Simulation summary

Formula, Symmetry, Theory, Result
Zr4CBi2N, #164, r2SCAN, Bader partial charge averaged over Zr sites 1.56 e; Bader partial charge averaged over C sites -2.24 e; Bader partial charge averaged over Bi sites -1.00 e; Bader partial charge averaged over N sites -1.98 e
La2Fe4Sb5, #8, r2SCAN, Bader partial charge averaged over La sites 1.51 e; Bader partial charge averaged over Fe sites 0.15 e; Bader partial charge averaged over Sb sites -0.73 e
Sc2Rh3Au3, #47, r2SCAN, Bader partial charge averaged over Sc sites 1.66 e; Bader partial charge averaged over Rh sites -0.47 e; Bader partial charge averaged over Au sites -0.63 e
Y3Mn2Ge7, Cmmm, r2SCAN, Bader partial charge averaged over Y sites 1.68 e; Bader partial charge averaged over Mn sites 0.09 e; Bader partial charge averaged over Ge sites -0.75 e